Calculated properties

With DFT (LDA), we obtain for the (10-10) face of NiCu5 intermetallic (P-3m1, No. 164) (8.7 Å slab) a magnetization M of 0.00 μ_B/atom.
With hybrid DFT (HSE06), we obtain for Li substituting for Mo in Mo2GaC MAX phase (P63/mmc) (1 in 16) a near-Fermi-level density of states (DOS, window half-width ≈ 0.4 eV) of 0.385 states/eV per atom.
Calculations on the Nb_Zr defect (site 2 of 2) in Hf2Zr3CrN6 (hafnium zirconium chromium nitride) (P-3m1, No. 164) (substituted fraction x = 1/9) with hybrid DFT (HSE06) yield a cell spin magnetic moment of 4.946 μB and a maximum local spin moment of 2.183 μB.
Calculations on Mg4ZrTi3O12 (magnesium zirconium titanium oxide) (P-1, No. 2) with rigid-ion Morse (force field) (remark: doubtful: the cell and its end members may not have kept one structure) yield a mixing energy relative to MgTiO3 and MgZrO3 in the Pnma structure of 5.330 meV/atom.
Calculations on In2Al5P2As5 (R3m, No. 160) with r²SCAN+D4 yield a calculated widest band gap in the vicinity of the Fermi level of 1.187 eV and a calculated HOMO-LUMO gap of 1.187 eV.
With PET-OMat-S (machine-learned potential), we obtain for a neutral Hf vacancy in Hf3Zr3IrSb2 (P31m) (27-atom cell, from the pure elements) a formation enthalpy of 2.17 eV.
With hybrid DFT (HSE06), we obtain for the Ti_Nb defect (site 2 of 4) in VNb4O12 (vanadium niobium oxide) (P1, No. 1) (substituted fraction x = 1/8) a lattice parameter a of 5.024 Å, a cell parameter along the b axis of 5.495 Å, a c of 7.679 Å, a ⟨d_NN⟩ (dopant site, 6-fold coordination) of 1.991 Å and a volumetric strain based on volume per atom of -1.763 %.
With DFT (PBEsol), we obtain for the (11-20) surface of BaMoSbO6 (P312) (5.4 Å film) a surface energy γ of 0.53 J/m2.
With DFT (r2SCAN), we obtain for HfZr2TiS6O2 (C2, No. 5) a volume of 22.0 A^3/atom.
Calculations on Ru4IrNi2 intermetallic (P3m1, No. 156) with DFT (PBEsol) yield an elastic tensor component C33 of 555.6 GPa, an elastic tensor component C44 of 112.1 GPa and a Hill-averaged Poisson ratio of 0.300.
With DFT (PBEsol), we obtain for Ga5N3S3 (Pmm2) a volume of 14.8 A^3/atom.
With DFT (LDA), we obtain for the Cl_Te defect in Cu2AlTeSe2 (Cm, No. 8) (substituted fraction x = 1/6) a near-Fermi-level density of states (DOS, window half-width ≈ 0.4 eV) of 0.481 states/eV per atom.
With DFT (PBEsol), we obtain for the neutral Cu_Ta defect in TaCu3Zn2 intermetallic (P4/mmm, No. 123) (calculated in a cell of 24 atoms) a near-Fermi-level density of states (DOS, window half-width ≈ 0.4 eV) of 0.423 states/eV per atom.
Calculations on the neutral V_Cl defect in a sheet of CoCl3 (cobalt chloride) (calculated in a cell of 32 atoms) with hybrid DFT (HSE06) (remark: doubtful: the cell may not be fully relaxed) yield a conduction band minimum below the vacuum level of 5.82 eV.
With r²SCAN+rVV10, we obtain for the (100) surface of YMn2PN (Cmcm) (3.6 Å film) a magnetization M of 1.80 μ_B/atom.
Calculations on the (0001) face of YBiO3 (yttrium bismuth oxide) (R-3, No. 148) (9.8 Å slab) with hybrid DFT (HSE06) yield a surface energy γ of 0.86 J/m2.
With hybrid DFT (HSE06), we obtain for the (110) face of Rh2Sn intermetallic (Pnma, No. 62) (10.0 Å slab) a WF of 4.31 eV.
With PBEsol+SOC, we obtain for Y3Si2 (yttrium silicide) (P4/mbm, No. 127) a near-Fermi-level density of states (DOS, window half-width ≈ 0.4 eV) of 0.832 states/eV per atom.
Calculations on the (010) face of ScNiP (scandium nickel phosphide) (Pnma, No. 62) (7.4 Å slab) with PBEsol+DMFT yield a largest paramagnetic-state d-shell local moment at long times of 0.052 μB and a largest instantaneous d-shell magnetic moment of 0.991 μB.
With PBEsol+DMFT, we obtain for Pb substituting for Ni in γ′-Ni3Al (Pm-3m) (8.33% Pb) a largest paramagnetic-state d-shell local moment at long times of 0.092 μB and a largest instantaneous d-shell magnetic moment of 1.004 μB.
With r²SCAN+SOC, we obtain for the (11-20) face of Na2CdSTe (P3m1, No. 156) (4.6 Å slab) a conduction band minimum below the vacuum level of 2.13 eV.
With DFT (PBEsol), we obtain for LaY2In (I-4m2) a volume of 28.4 A^3/atom.
With DFT (PBEsol), we obtain for the Ta_W defect in WMoS2Se2 (Pmn2_1, No. 31) (substituted fraction x = 1/4) (remark: doubtful: it includes the strain energy of another functional's geometry) a ΔE_sub of -0.56 eV.
Calculations on the (0001) face of Ir (P6_3/mmc, No. 194) (11.1 Å slab) with hybrid DFT (HSE06) yield a near-Fermi-level density of states (DOS, window half-width ≈ 0.2 eV) of 0.858 states/eV per atom.